Calculated properties

Calculations on Ag3SO4F [P-43m] with PBEsol yield an electron band mass of 0.41 m_0.

With r²SCAN+rVV10, we obtain for PtCu2Al4 [C2/m] (in the CoCu2Al4 lattice) a N(E) within ~0.2 eV of EF of 0.357 states/eV per atom.

Calculations on BaZnCd6 [P4/mmm] with HSE06 yield a N(E) within ~0.2 eV of EF of 0.433 states/eV per atom.

Calculations on NbCo3NiAg [Cc] with HSE06 yield a magnetic moment of 0.84 μB per atom.

With PBEsol+SOC, we obtain for ScTiAg4 [P4/mmm] (in the ScTiCu4 lattice) a magnetic moment of 0.07 μB per atom.

Calculations on MnRu5Ga4 [P4/mmm] (in the MnCo5Ga4 lattice) with PBEsol yield an elastic tensor component C13 of 367.4 GPa, an elastic tensor component C33 of 614.3 GPa, an elastic tensor component C44 of 230.8 GPa, a maximum atom-resolved spin moment of 2.204 μB, a νH of 0.327 and a speed of sound (longitudinal, polycrystalline) of 7.458 km/s.

Calculations on Cd4SeSPo2 [Fmm2] with PET-MAD-S 1.6 (machine-learned potential) yield a mean atomic volume of 32.2 Å3/atom.

With PBEsol, we obtain for IrCo8 [I4/mmm] (under 8 GPa) an a-axis lattice constant of 7.377 Å, a unit-cell edge length c of 3.477 Å, a crystallographic density Dx of 11.65 g/cc, an average nearest-neighbor distance ⟨dNN⟩ of 2.402 Å, a minimum distance from Co to its nearest neighbors of 2.388 Å and a longest Co–neighbour distance in the first coordination sphere of 2.526 Å.